First-principles data

interstitial C near the interface of SiO2 on the polar faces of 4H-SiC (model 3), 3.6 Å into the 4H-SiC from interface 2, the C face, (000-1), of 4H-SiC against SiO2, bonded to 1 C + 3 Si at charge +2, bonded to 1 C + 3 Si at charge -2
functional: HISS
remark: one site in one model; the same calculation in HSE06 missed its lab check
(+2/+1) charge transition level above the VBM of 4H-SiC: 0.98 eV
(+1/0) charge transition level above the VBM of 4H-SiC: 1.83 eV